compound & space group & system & theory & result \\
\hline
Fe3Pt2Co5 & P4/mmm & - & SevenNet-l3i5 (machine-learned potential) & shear modulus (Hill average) 57.42 GPa; Young's modulus (Hill average) 157.5 GPa; elastic constant C11 221.7 GPa; elastic constant C12 198.2 GPa; elastic constant C13 190.4 GPa; elastic constant C33 233.7 GPa \\
MnRhAsO & Pmmn & spins up-down-up-down & PBEsol & density of states within about 0.4 eV of the Fermi level 0.318 states/eV per atom; largest spin moment on one atom 3.917 μB; energy relative to the parallel start -122.7 meV per Mn atom \\